First-principles data

Task: estimate the PBEsol result for MgSc2HfO6 (R3).
Answer: bulk elastic modulus 173 GPa

Q: What does Stillinger-Weber (force field) give for Cd2Zn4Se3S3 (P1)?
A: The bulk elastic modulus is 74 GPa.

Q: What does r²SCAN give for YIn3N4 (Pm-3m)?
A: The bulk elastic modulus is 175 GPa.

Task: estimate the EAM (force field) result for FePt3Ni12 (P4/mmm).
Answer: bulk elastic modulus 197 GPa

Q: What does r²SCAN give for SmIr3B (Pm-3m)?
A: The bulk elastic modulus is 222 GPa.

Task: estimate the MACE-MPA-0 (machine-learned potential) result for Ni2AgS4 (P2/m).
Answer: bulk elastic modulus 78 GPa

Task: estimate the PBEsol result for Mg2Y3Ga (P-3m1).
Answer: bulk elastic modulus 52 GPa

Q: What does r²SCAN give for Li2ZrF6 (P-31m)?
A: The bulk elastic modulus is 66 GPa.

Task: estimate the SevenNet-l3i5 (machine-learned potential) result for Ir3AgCu4 (Pmm2).
Answer: bulk elastic modulus 187 GPa

Q: What does SevenNet-0 (machine-learned potential) give for LuV2O6 (C2/m) (remark: doubtful: it relaxed to a cell whose proportions differ from the given one's by over 8%)?
A: The bulk elastic modulus is 105 GPa.

Q: What does MACE-MPA-0 (machine-learned potential) give for WC-type molybdenum monocarbide?
A: The bulk elastic modulus is 366 GPa.

Task: estimate the PBEsol result for RbKNaP (P6_3mc).
Answer: bulk elastic modulus 17 GPa

Q: What does PBEsol give for Zr5C4O (R-3m)?
A: The bulk elastic modulus is 225 GPa.

Task: estimate the r²SCAN result for ordered SrMg0.5Cd1.5 (Cm).
Answer: bulk elastic modulus 33 GPa

Q: What does PET-OMat-S (machine-learned potential) give for VPd2Ge (I4/mmm) (remark: not the ground state)?
A: The bulk elastic modulus is 153 GPa.

Q: What does PET-MAD-S 1.6 (machine-learned potential) give for W2MoSiC4 (P3m1) (P3m1 order with 30% unlike pairs)?
A: The bulk elastic modulus is 239 GPa.

Q: What does MACE-MPA-0 (machine-learned potential) give for Nb4ZrC3 (P6_3/mmc)?
A: The bulk elastic modulus is 222 GPa.

Task: estimate the r²SCAN result for CoAg2Cu (P4/mmm).
Answer: bulk elastic modulus 128 GPa

Q: What does LDA give for RuCo2NiSi2 (P3m1)?
A: The bulk elastic modulus is 266 GPa.

Q: What does PBEsol give for BaAlO3 (Pm-3m)?
A: The bulk elastic modulus is 151 GPa.

Task: estimate the r²SCAN result for LiMgPdSn-type TiFeCoAl.
Answer: bulk elastic modulus 207 GPa

Q: What does PET-MAD-S 1.6 (machine-learned potential) give for Cd3Zn3SeTe5 (P3m1)?
A: The bulk elastic modulus is 43 GPa.

Q: What does r²SCAN give for WPt4Ag3 (I4/mmm)?
A: The bulk elastic modulus is 186 GPa.

Task: estimate the PET-OMat-S (machine-learned potential) result for Rb2Li2HfTe4 (C2/m).
Answer: bulk elastic modulus 25 GPa

Q: What does r2SCAN+D3(BJ) give for C5H3At2N (Fmm2)?
A: The bulk elastic modulus is 11 GPa.

Q: What does PBEsol give for BaSnV2O8 (P-3m1)?
A: The bulk elastic modulus is 72 GPa.

Task: estimate the PET-OMat-S (machine-learned potential) result for GdRhGa (C2/m).
Answer: bulk elastic modulus 69 GPa

Q: What does PBEsol give for Sr2NiO3Cl (P4/nmm)?
A: The bulk elastic modulus is 64 GPa.

Q: What does PBEsol give for Ba2UCoS6 (Fm-3m)?
A: The bulk elastic modulus is 82 GPa.

Task: estimate the vdW-DF-cx result for platinum disulfide (PtS2) (P-3m1) (same cell size and shape as NiS2).
Answer: bulk elastic modulus 128 GPa

Task: estimate the PBEsol result for Zr2MoSi2 (C2/m).
Answer: bulk elastic modulus 162 GPa

Task: estimate the MACE-MPA-0 (machine-learned potential) result for U2PN2 (I4/mmm).
Answer: bulk elastic modulus 113 GPa